Simulation summary

At the HSE06 level, an As vacancy near the Al<sub>2</sub>O<sub>3</sub>/cation-terminated In<sub>0.5</sub>Ga<sub>0.5</sub>As(001) interface (site bound to 2 Ga and 2 In in In<sub>0.5</sub>Ga<sub>0.5</sub>As, 4.8 Å from interface 2, where its lower cation-terminated (001) face meets Al<sub>2</sub>O<sub>3</sub>) (remark: one site in one model; one charge is only metastable; this method missed its lab check) shows an ε(+1/-1) − E<sub>VBM</sub>, In<sub>0.5</sub>Ga<sub>0.5</sub>As of 0.64 eV, an energy from the +1/-1 defect transition level up to the In<sub>0.5</sub>Ga<sub>0.5</sub>As CBM of -0.12 eV, a +1/-1 trap level above the valence band edge of amorphous Al<sub>2</sub>O<sub>3</sub> of 2.54 eV and a trap level (+1/-1) below E<sub>C</sub> of a-Al<sub>2</sub>O<sub>3</sub> of 2.90 eV.